Computed values

Calculations on ScInGa2O6 (R3, no. 146) (R3 site ordering, fraction of unlike pairs = 100%) with GGA-PBE (remark: doubtful: it includes the strain energy of another functional's geometry) yield a relative energy vs. the R3 ordering with 25% heteroatomic pairs of 2.848 meV per atom.
Calculations on Mg2GeSiO6 (R3, no. 146) (R3 site ordering, fraction of unlike pairs = 75%) with MACE-MPA-0 (machine-learned potential) yield a relative energy vs. the R3 ordering with 25% heteroatomic pairs of 83.06 meV per atom.